DFT results

## monoclinic Y$_{4}$Fe$_{3}$C$_{5}$ in C2/m
DFT-r2SCAN results
electrons per atom (filled shells, Y 4d): 2.0
band centre from the Fermi level (filled shells, Y 4d): -2.69 eV
electrons per atom (filled shells, Fe 3d): 6.7
band centre from the Fermi level (filled shells, Fe 3d): -2.34 eV
electrons per atom (filled shells, C 2p): 3.3
band centre from the Fermi level (filled shells, C 2p): -4.67 eV

## HfTiCu2Ge4 in P4mm
DFT-r2SCAN results
electrons per atom (filled shells, Hf 5d): 3.3
band centre from the Fermi level (filled shells, Hf 5d): -2.62 eV
electrons per atom (filled shells, Ti 3d): 3.0
band centre from the Fermi level (filled shells, Ti 3d): -1.73 eV
electrons per atom (filled shells, Cu 3d): 9.7
band centre from the Fermi level (filled shells, Cu 3d): -3.41 eV

## Rb2LiSrCl5 in Cmc21
r²SCAN+rVV10 results
electrons per atom (filled shells, Rb 4p): 6.0
band centre from the valence band top (filled shells, Rb 4p): -8.20 eV
electrons per atom (filled shells, Cl 3p): 5.8
band centre from the valence band top (filled shells, Cl 3p): -0.95 eV

## K3Si(NO3)F6 in P63/mmc
DFT-r2SCAN results
electrons per atom (filled shells, O 2p): 4.5
band centre from the valence band top (filled shells, O 2p): -2.94 eV
electrons per atom (filled shells, F 2p): 5.7
band centre from the valence band top (filled shells, F 2p): -3.84 eV

## monoclinic LaNiZn in C2/m
DFT-r2SCAN results
electrons per atom (filled shells, La 5d): 2.6
band centre from the Fermi level (filled shells, La 5d): -2.14 eV
electrons per atom (filled shells, La 4f): 0.2
band centre from the Fermi level (filled shells, La 4f): -1.59 eV
electrons per atom (filled shells, Ni 3d): 8.9
band centre from the Fermi level (filled shells, Ni 3d): -2.00 eV

## tetragonal La$_{5}$Cu$_{4}$As$_{4}$O$_{4}$Cl$_{2}$ in I4/mmm
DFT-r2SCAN results
electrons per atom (filled shells, La 5d): 1.4
band centre from the Fermi level (filled shells, La 5d): -3.73 eV
electrons per atom (filled shells, La 4f): 0.2
band centre from the Fermi level (filled shells, La 4f): -2.89 eV
electrons per atom (filled shells, Cu 3d): 9.7
band centre from the Fermi level (filled shells, Cu 3d): -3.09 eV

## triclinic BiInTa$_{2}$O$_{8}$ in P$\bar{1}$
DFT-r2SCAN results
electrons per atom (filled shells, In 5p): 0.7
band centre from the valence band top (filled shells, In 5p): -3.68 eV
electrons per atom (filled shells, Ta 5d): 2.3
band centre from the valence band top (filled shells, Ta 5d): -3.95 eV
electrons per atom (filled shells, O 2p): 4.9
band centre from the valence band top (filled shells, O 2p): -2.60 eV

## cubic Zr$_{3}$Pd in Pm$\bar{3}$n
DFT-r2SCAN results
electrons per atom (filled shells, Zr 4d): 3.1
band centre from the Fermi level (filled shells, Zr 4d): -1.38 eV
electrons per atom (filled shells, Pd 4d): 9.1
band centre from the Fermi level (filled shells, Pd 4d): -3.44 eV

## tetragonal Cs$_{2}$ReI$_{2}$Br$_{4}$ in I4/mmm
r²SCAN+rVV10 results
electrons per atom (filled shells, Br 4p): 5.4
band centre from the valence band top (filled shells, Br 4p): -2.17 eV

## tetragonal MgPtAu$_{2}$ in P4/mmm
DFT-r2SCAN results
electrons per atom (filled shells, Pt 5d): 9.3
band centre from the Fermi level (filled shells, Pt 5d): -2.95 eV
electrons per atom (filled shells, Au 5d): 9.7
band centre from the Fermi level (filled shells, Au 5d): -4.88 eV

## cubic perovskite RbPbF$_{3}$
DFT-r2SCAN results
electrons per atom (filled shells, Rb 4p): 6.0
band centre from the valence band top (filled shells, Rb 4p): -11.32 eV
electrons per atom (filled shells, Pb 6s): 1.9
band centre from the valence band top (filled shells, Pb 6s): -5.88 eV
electrons per atom (filled shells, Pb 6p): 0.7
band centre from the valence band top (filled shells, Pb 6p): -4.98 eV

## triclinic NaEu(C$_{2}$O$_{4}$)(SO$_{3}$)·3H$_{2}$O in P$\bar{1}$
r²SCAN+rVV10 results
electrons per atom (filled shells, Eu 5d): 1.1
band centre from the valence band top (filled shells, Eu 5d): -4.41 eV
electrons per atom (filled shells, Eu 4f): 6.2
band centre from the valence band top (filled shells, Eu 4f): -1.21 eV
electrons per atom (filled shells, H 1s): 0.4
band centre from the valence band top (filled shells, H 1s): -7.33 eV

## tetragonal ordered MgIn$_{0.8}$Al$_{0.2}$ in P4/mmm
DFT-r2SCAN results
electrons per atom (filled shells, In 5s): 1.5
band centre from the Fermi level (filled shells, In 5s): -5.34 eV
electrons per atom (filled shells, In 5p): 2.7
band centre from the Fermi level (filled shells, In 5p): -3.04 eV
electrons per atom (filled shells, Al 3p): 2.8
band centre from the Fermi level (filled shells, Al 3p): -3.08 eV

## NaCd2F5 in Cmcm
DFT-r2SCAN results
electrons per atom (filled shells, Cd 4d): 10
band centre from the valence band top (filled shells, Cd 4d): -4.90 eV
electrons per atom (filled shells, F 2p): 5.8
band centre from the valence band top (filled shells, F 2p): -1.68 eV

## orthorhombic Zn$_{4}$In in Cmcm
DFT-r2SCAN results
electrons per atom (filled shells, Zn 3d): 10
band centre from the Fermi level (filled shells, Zn 3d): -7.83 eV
electrons per atom (filled shells, In 5s): 1.5
band centre from the Fermi level (filled shells, In 5s): -5.63 eV
electrons per atom (filled shells, In 5p): 2.9
band centre from the Fermi level (filled shells, In 5p): -3.98 eV

## tetragonal YNi$_{2}$In$_{2}$ in P4/nmm
DFT-r2SCAN results
electrons per atom (filled shells, In 5p): 2.4
band centre from the Fermi level (filled shells, In 5p): -2.76 eV